DFT results

Al9 Ni1 Pt5 (space group P3m1), neutral aluminum monovacancy (site 1 of 9), 45-atom cell, from the pure elements / r²SCAN+rVV10 / formation energy 2.5 eV
Ir7 Ru9 (space group P3m1), ruthenium-site silver (site 1 of 9), 3.7% Ag / PBEsol / density of states within about 0.4 eV of the Fermi level 0.933 states/eV per atom
Cd2BiAsO6 (space group Cmc21), neutral O vacancy (site 2 of 4), 40-atom cell, from the pure elements / SevenNet-0 (machine-learned potential) / formation energy 2.0 eV
CsCl-type ScIr (110) surface, 13.5 Å film / PBEsol / work function 4.3 eV
Cd3 O8 Zn5 (space group P3m1), zinc-site nickel (site 5 of 5), 1 in 15 / vdW-DF-cx (remark: doubtful: it includes the strain energy of another functional's geometry) / substitution energy 2.4 eV
CsNaTe (space group P4/nmm) / HISS / computed smallest direct gap 3.205 eV
Y6MoO12 (space group R-3), P substituting for O (next to 4 Y), 1 in 36 / r²SCAN+D3(BJ)-ATM (remark: doubtful: it includes the strain energy of another functional's geometry) / substitution energy 7.9 eV
Al5 As1 P1 Sb3 (11-20) surface (space group R3m), 6.3 Å film / PBEsol (remark: doubtful: the gap is so narrow that the bands may be crossed or inverted) / computed band gap 0.0 eV
Co1 Mn1 (10-10) surface (space group P-3m1), 6.3 Å film / AM05 (remark: doubtful) / work function 4.5 eV
Cl2 Pd1, neutral chlorine monovacancy in a sheet, 36-atom cell / HISS / electron affinity 5.1 eV
Ga5 In3 Se7 Te1 (space group P3m1), neutral gallium monovacancy (site 1 of 5), 48-atom cell / PBEsol+D3(BJ) / computed widest gap near the Fermi level 0.211 eV / computed gap between filled and empty levels 0.000 eV
Bi1 C2 Ge1 Sc4 (space group P-6m2), carbon-site boron, 1 in 8 / r2SCAN / lattice constant a 3.415 Å / lattice constant c 14.33 Å / mean distance from the doped site to its 6 nearest neighbours 2.350 Å / change in volume per atom 1.549 %